First-principles data

| Compound | Functional | Remark | Result |
|---|---|---|---|
| MoHCp2 adsorbed on Si-terminated hexagonal MoSi2(10-11) | rev-vdW-DF2 | the surface itself rearranges | largest Mo-C bond length inside the adsorbate 2.51 Å; intra-adsorbate Mo–H bond length 1.78 Å |
| Mo(cyclo[CCHCHCHCH])Cp adsorbed on Mo/N-terminated β-Mo2N(001) | rev-vdW-DF2 | - | largest Mo-C bond length inside the adsorbate 2.42 Å |